Q: What does rev-vdW-DF2 give for the band of the rock of CH3 bonded to O (2 modes per cell) at the reacting site after the step MeOH → OMe* + H* (MeOH dissociates at a bond to H) on Ru(0001) covered by a quarter monolayer of hcp-hollow O in a (2×2) structure (1.0 nm² cell) (remark: such values missed their lab check in r2SCAN+rVV10; the product may have lower forms)?
A: The intensity-weighted band center in the harmonic approximation is 1116 1/cm.

Task: estimate the HSE06 result for interstitial cobalt in α-Al₂O₃ [R3̄c] (charge 0, spin 1/2, about C1 symmetry, nucleus: Co with 4 O at 1.91 to 2.24 Å and 1 Al at 2.07 Å, part of the defect and with the most spin) (remark: transition-metal guests' couplings missed their lab check; this charge is never the stable one; the orbital term is left out, and may be large).
Answer: ⁵⁹Co isotropic hyperfine parameter a -521 MHz and axial part (A∥ − A_iso)/2 of the ⁵⁹Co hyperfine coupling -165 MHz

Task: estimate the rev-vdW-DF2 result for an ordered monolayer of the thiol C11H22S (R-SH → RS* + ½ H2, R = undec-10-enyl) on bare Al(111) substrate (3.63 molecules per nm², 1 per cell) (remark: this kind of calculation missed its lab check; such tilts were far too large).
Answer: off-normal tilt of the molecular chains 50 degrees

Q: What does r²SCAN give for Hf_Ti-doped TiO₂ anatase (I41/amd) at 6.25% Ti-site occupancy (1.8×10^21 cm^-3) (periodic array of neutral dopants, at the undoped r2SCAN lattice, no spin-orbit coupling) (remark: not checked against measurements)?
A: The number of free carriers each dopant contributes to the host bands is 0.00.

Q: What does r²SCAN give for Ga on Sb's site next to a vacancy of Sb in zinc-blende GaSb [F-43m] (in its lowest form at each charge) (remark: not checked against measurements)?
A: The relaxation volume ΔV_rel of the 0 charge state is -24.3 Å3, the lowest (most negative or least positive) strain derivative of the formation energy among defect orientations, (001) biaxial tension, q = 0 is 51 meV/%, the largest (most positive or least negative) strain derivative of the formation energy among defect orientations, (001) biaxial tension, q = 0 is 128 meV/%, the dE_f/dε for uniaxial stress ∥ [110] (ε > 0 in tension, q = 0, min. over orientations) is -7 meV/% and the strain sensitivity of the defect formation energy under [110] uniaxial tensile stress, signed maximum over orientations (q = 0) is 131 meV/%.

Q: What does rev-vdW-DF2//r2SCAN+rVV10 give for the reaction Al* + 3 F* + 2 NH3(g) → Al vacancy + AlF3(NH3)2(g) at a top Al atom (originally bonded to 6 F) on (011̄2) surface of α-AlF₃ at its hexacoordinate site (1.92 nm² cell) (remark: not checked against measurements)?
A: The overall reaction energy per atom removed is 2.26 eV.

Q: What does a collision-limit estimate on r2SCAN-D4//PBE0-D3(BJ) give for the gas-phase reaction [Sr(Me-amd)2]2 → 2 Sr(Me-amd)2 (Me-amd: N,N'-dimethylacetamidinato) (remark: not checked against measurements)?
A: The common logarithm of an upper bound on the high-pressure-limit rate constant in s⁻¹ at 200 °C is -1.5, the common logarithm of an upper bound on the high-pressure-limit rate constant in s⁻¹ at 300 °C is 2.0 and the common logarithm of an upper bound on the high-pressure-limit rate constant in s⁻¹ at 400 °C is 4.5.

Task: estimate the rev-vdW-DF2 with spin-orbit coupling result for a 6-layer stack of WS2 in AbA BcB CaC BcB CaC AbA stacking (sites lettered from the bottom, anions in capitals) (remark: not checked against measurements).
Answer: share of the VBM partial charge density in layer 6 from the bottom 8 %, energy of the conduction band bottom at 0.53 of the Γ-to-K line with the top-side vacuum level set to zero -4.504 eV, contribution of layer 1 from the bottom to the conduction band minimum 18 %, contribution of layer 2 from the bottom to the conduction band minimum 26 %, contribution of layer 3 from the bottom to the conduction band minimum 21 % and contribution of layer 4 from the bottom to the conduction band minimum 24 %

Task: estimate the harmonic transition-state theory on r2SCAN+rVV10//rev-vdW-DF2 result for H₂O₂(ads) → 2 OH(ads) on Ir(111) with 9.7 preadsorbed O atoms per nm² (1.03 nm² cell) (remark: the same calculation in rev-vdW-DF2 missed its lab check on clean surfaces' barriers; the layer rearranges into a higher form than its reference, and a lower one may exist; a structure isn't fully relaxed; the search may have missed a lower arrangement of the layer).
Answer: log10 of the forward rate constant in s⁻¹ at 200 °C 10.7, log10 of the forward rate constant in s⁻¹ at 300 °C 11.1, log10 of the forward rate constant in s⁻¹ at 400 °C 11.3 and log10 of the reverse rate coefficient in s⁻¹ per surface site at 300 °C, for unit coverages of the reacting species -5.6

Q: What does PBEsol + Landauer transport give for the bcc W Σ3(110) twist GB with N solute (interstitial, 2.35 solute atoms per nm²) (remark: the same calculation in r2SCAN missed its lab check on pure metals' clean boundaries; the functionals differ widely on the added resistance; may not be converged)?
A: The RA_doped − RA_clean is 0.030 fΩ m², the area-specific resistance is 1.38 fΩ m², the mean electron reflection probability is 55.1 % and the area-normalised Landauer conductance, G/A is 0.3980 ×10¹⁵ S/m².

Task: estimate the HSE06+D3(BJ)//r2SCAN+rVV10 result for an isolated Re adatom on Cl-covered Si(111) (Cl bound 1:1 to the top-layer Si atoms) (remark: the same calculation in r2SCAN+rVV10 missed its lab check on metal adatoms; the program warned about an electronic state).
Answer: ΔE_ads from the free atom (negative = exothermic) -3.446 eV

Task: estimate the ωB97X-D3(BJ) result for the abstraction reaction CrO₂Cl₂ + CH₃ → CrO₂Cl + CH₃Cl in the gas phase.
Answer: ΔS_rxn at 298 K and 1 bar 28.8 J/(mol K) and zero-point energy correction to the reaction enthalpy 13.9 kJ/mol

Task: estimate the RPBE on rescaled rev-vdW-DF2 geometries result for inward hopping of H at the Ti (0001) facet (1.9 H atoms/nm², from its most stable site up to 2.15 Å deep to that 2.15 to 4.3 Å deep) (remark: the same calculation in rev-vdW-DF2 missed its lab check; magnetic, but relaxed without spin).
Answer: ZPE-uncorrected overall barrier 0.48 eV

Task: estimate the r2SCAN with a full core hole result for the O atom (of those within 4 Å) whose 1s level changes most at an O vacancy (charge +2) in In-Ga-Zn oxide (amorphous, 1:2:1 metal atomic ratio) (remark: such values missed their lab check; a learned potential made the glass; some sites aren't minima in HSE06; some sites include a lasting rearrangement of the glass).
Answer: chemical shift of the O K-edge NEXAFS onset from the same atom's defect-free value, mean across the 6 sites with 2 Ga and 1 Zn in the first coordination shell -0.21 eV, chemical shift of the O K-edge NEXAFS onset from the same atom's defect-free value, mean across the 3 sites with 2 Ga and 2 Zn in the first coordination shell -0.21 eV, site-matched ΔE0 of the O K edge onset relative to the pristine host, averaged over 3 sites bonded to 3 Ga -0.07 eV, chemical shift of the O K-edge NEXAFS onset from the same atom's defect-free value, mean across the 3 sites with 2 In and 1 Ga in the first coordination shell -0.29 eV, chemical shift of the O K-edge NEXAFS onset from the same atom's defect-free value, mean across the 3 sites with 1 In and 2 Ga in the first coordination shell -0.19 eV and shift of the O K-edge absorption onset relative to the same atom without the defect, mean over the 4 sites bonded to 1 In, 2 Ga and 1 Zn -0.11 eV

Q: What does HSE06 on r2SCAN geometries give for one additional Ir atom in an amorphous SiO₂ network carrying one OH group per six Si atoms (charge +1, Fermi level at mid-gap, mean over cells' lowest sites) (remark: not checked against measurements; the glass is a bond-switching model; the glass settled further in some cells)?
A: The solution energy with a gas-phase Ir atom as reference is -2.00 eV.

Task: estimate the r²SCAN result for ruthenium substituted for silicon at the coincidence interface between silicon-terminated CoSi₂(111) and titanium (0001) (one solute atom per 0.86 nm², matched at 7:12 surface cells, rotated by 10.9°, Ti strained by -2.2% and -2.2%) (remark: this method missed its lab check; an idealized interface, with no sites tried inside the Ti; the partner has distorted; a lower, rearranged form isn't counted; the host has moments that may be an artifact; the interface was relaxed in a higher electronic state; the conductor would break within itself first).
Answer: change in Griffith work of interfacial separation per solute atom (Rice-Wang, negative if embrittling), solute on the titanium fracture surface 0.33 eV and change in the Griffith work of interfacial separation due to the solute (solute on the Ti fracture surface) 0.06 J/m²

Task: estimate the r²SCAN result for diffusion of Si within the plane of the Σ3 (111)/[11̄0] symmetric tilt GB of FCC Cu (remark: this method missed its lab check).
Answer: segregation energy referenced to the solute's lowest-energy site in bulk Cu (negative values favor segregation) -0.02 eV

Task: estimate the RPBE//rev-vdW-DF2 result for the reaction Hf(CH3O)(MeCp)2(CH3)(NH2)* → Hf(CH3O)(MeCp)2(NH2)* + CH3* on Hf/N-terminated HfN(100) (remark: this method puts whole depositions too far uphill).
Answer: reaction energy with each species adsorbed separately -0.93 eV

Task: estimate the DD-PBE0 on HSE06 geometries result for a vacant silicon site neighboring a sulfur atom occupying an oxygen lattice site in alpha-quartz SiO₂ (charge -1, spin 1/2, about C1 symmetry, nucleus: S with 1 O at 1.63 Å and 1 Si at 2.26 Å, part of the defect and with the most spin) (remark: this charge is never the stable one; the isotropic part lacks core polarization).
Answer: isotropic hyperfine parameter a for ³³S 93.2 MHz and ³³S anisotropic hf interaction constant b (A_parallel = a_iso + 2b) 67.2 MHz

Task: estimate the HSE06 result for an iron atom occupying a gallium lattice site neighboring a carbon atom occupying an oxygen lattice site in β-Ga₂O₃ [C2/m] (charge +3, spin 2, on the Ga site with 6 O at a mean 2.00 Å and the O site with 3 Ga at a mean 1.87 Å, about Cs symmetry, nucleus: Ga with 3 O at 1.82 to 1.91 Å, 2.64 Å from the atom with the most spin, mean of 2 alike) (remark: the isotropic part lacks core polarization).
Answer: gallium-69 hyperfine parameter along the principal axis of weakest coupling 1.56 MHz, ⁶⁹Ga principal hyperfine coupling constant (second largest in magnitude) 1.68 MHz and largest-magnitude principal value of the ⁶⁹Ga hyperfine tensor 6.32 MHz

Task: estimate the r2SCAN+rVV10 result for the originally adsorbate-free (111) facet of bixbyite In₂O₃ after an uptake of 10.1 HCl per nm² (1.78 nm² cell) (remark: a rebuilt layer, which a real surface needn't reach; from a provisional projection).
Answer: ⟨ICOHP⟩ of intact O–In back bonds before modification (lifted surface O bearing 1 added H) -3.15 eV and average ICOHP of the intact O–In back bonds after modification for a lifted surface O atom bonded to 1 added H -3.98 eV

Task: estimate the HSE06 result for Pt on Al's site in wurtzite AlN [P63mc] (charge -1, spin 1, about Cs symmetry, nucleus: Pt with 4 N at 2.11 to 2.17 Å, part of the defect and with the most spin).
Answer: net unpaired spin inside the atomic Voronoi polyhedron 1.150 electrons, s-orbital spin population in the atom's PAW sphere 0.004 electrons, spin-up minus spin-down p occupation in the atom's PAW sphere 0.028 electrons and integrated d spin density inside the atomic PAW sphere 0.968 electrons

Task: estimate the rev-vdW-DF2 result for Sb on Se's site in free-standing monolayer 1T-SnSe2 (remark: depends on the cell's size; such values missed their lab check).
Answer: (0/−1) defect level above the top of the valence band 1.46 eV, (0/−1) defect level below the bottom of the conduction band -0.74 eV and defect level ε(0/-1) with respect to the vacuum level -4.72 eV

Task: estimate the r2SCAN+rVV10 result for a wurtzite Al₀.₆₇Sc₀.₃₃N(0001) capacitor with short-circuited Pt(111) electrodes (8 cation planes thick, ordered alloy with zigzag chains of the rarer cation, fcc Pt strained to fit the film, abrupt single-domain model, polarized from bottom to top, with one N vacancy in the layer of cation plane 7 from the bottom, one per 55 Å², neutral cell, planes counted from the interface that the polarization points away from) (remark: not checked against measurements).
Answer: Fermi-level-referenced band shift from the defect at cation plane 7 -0.67 eV and Fermi-level-referenced band shift from the defect at cation plane 8 -0.26 eV